{"formula": "B–O scission by aqueous F⁻ in borosilicate glass modeled as the B(OH)2–OSi(OH)3 cluster", "case": "2 extra explicit H2O, [etchant] = 1 M, associative pathway", "xc": "ωB97M-V/SMD//B3LYP-D4", "remark": "this method missed its lab check", "Gibbs energy barrier at 25 °C (largest rise from the reactants or any minimum reached first) [kJ/mol]": 71.1, "log10 of the Eyring rate per bond in s⁻¹ (25 °C, 1 mol/L of etchant)": 0.3, "log10 of the second-order Eyring rate constant per bond in L mol⁻¹ s⁻¹ (25 °C, dilute limit)": 2.8}
{"formula": "In–P bond cleavage in In(OH)2(H2O)-PH2 (a cluster model of InP) by OH⁻ in aqueous solution", "case": "hydrolysis, alternative to the lowest path located, +2 explicit H2O, 1 M etchant", "xc": "ωB97M-V/C-PCM//B3LYP-D4", "remark": "this method missed its lab check; the vibrations don't confirm a saddle; the metal has fewer neighbors than in many solids, so may react far more easily than its film; the metal may hold too few waters; ωB97M-V's barriers on metals are below measured ones", "Gibbs energy barrier at 25 °C (largest rise from the reactants or any minimum reached first) [kJ/mol]": 138.0}
{"formula": "aqueous-phase scission of the Si-N linkage of the cluster Si(NH2)2(OH)-N(SiH3)2 (model for Si3N4) by HO2⁻, keeping the anion's O-O bond unbroken", "case": "3 additional explicit H₂O, etchant at 1 mol L⁻¹, alternative pathway (associative) rather than the lowest found", "xc": "LC-ωPBE-D3(BJ)/SMD//B3LYP-D4", "remark": "this method missed its lab check; ωB97M-V's Si-N barriers are far below those from measured etch rates", "Gibbs energy barrier at 25 °C (largest rise from the reactants or any minimum reached first) [kJ/mol]": 59.3}
{"formula": "aqueous Si-N bond scission in SiH(OH)2-NHSiH3 (a cluster representing silicon nitride) by H3PO4 in the presence of H3O⁺", "case": "explicit solvation by 3 extra waters, 1 molar etchant in preassociated form, associative channel", "xc": "LC-ωPBE-D3(BJ)/SMD//B3LYP-D4", "remark": "this method missed its lab check; ωB97M-V's Si-N barriers are far below those from measured etch rates", "Gibbs energy barrier at 25 °C (largest rise from the reactants or any minimum reached first) [kJ/mol]": 17.3, "log10 of the Eyring rate per bond in s⁻¹ (25 °C, 1 mol/L of preassociated etchant)": 9.8}